## wolframite-type scandium orthoniobate [P2/c], lithium replacing niobium ($\mathrm{Li_{Nb}}$), 1/4 substitution
PBEsol results
theoretical highest occupied to lowest unoccupied eigenvalue gap: 0.163 eV

## Hf$_6$In$_2$N [P-3m1], (0001)-oriented surface, 15.3 Å slab
HSE06 results
electronic DOS in a window of about ±0.2 eV centered on the Fermi energy: 0.710 states/eV per atom